Q: What does G₀W₀@r2SCAN (with r2SCAN's spin-orbit coupling added) give for LiMgAlSe3 in Cm?
A: The computed least direct gap by G0W0 with spin-orbit coupling is 4.07 eV and the computed excess of the least direct gap over the band gap by G0W0 with spin-orbit coupling is 0.05 eV.

Q: What does r2SCANh give for KYTe2 in R-3m?
A: The magnetic moment is 0.00 μB per atom.

Q: What does r2SCANh give for a neutral S-site vacancy in TlScS2 in P6_3/mmc?
A: The change of the net moment by a vacancy is 0.00 μB.

Q: What does DFT (r2SCAN) give for Sr3AlAs3 in Cmce?
A: The magnetic moment is 0.00 μB per atom.